Simulation summary

| Crystal | Functional | Remark | Result |
|---|---|---|---|
| glassy Sb0.24Te0.76 | r2SCAN+rVV10 | a learned potential made the glass | density ρ 5.880 g/cm^3; elastic modulus (E) 20.407 GPa; formation energy per atom (E_form) 0.050 eV per atom |
| amorphous Ge25Se63Te12 | r2SCAN+rVV10 | a learned potential made the glass | density ρ 4.375 g/cm^3; elastic modulus (E) 14.720 GPa; CN_avg 2.513; avg. bond length 2.418 Å; formation energy per atom (E_form) -0.134 eV per atom |